First-principles data

the reaction CN* → C* + N* on Mo(321) by harmonic transition-state theory on rev-vdW-DF2 (remark: this method missed its lab check on barriers) => log10 of the forward rate constant in s⁻¹ at 200 °C 1.3, log10 of the forward rate constant in s⁻¹ at 300 °C 3.3, log10 of the forward rate constant in s⁻¹ at 400 °C 4.7, log10(k_rev/s⁻¹) at 300 °C, per site at unit coverages 1.4
cyclo[CCCH₂CH₂CCCHCH](ads) → CCH₂CH₂CCCHCHC(ads) on Ru(0001) by harmonic transition-state theory on RPBE//rev-vdW-DF2 => log10 of the forward rate constant in s⁻¹ at 200 °C 7.6, log10 of the forward rate constant in s⁻¹ at 300 °C 8.6, log10 of the forward rate constant in s⁻¹ at 400 °C 9.2, log10(k_−1/s⁻¹), reverse step, T = 300 °C 0.5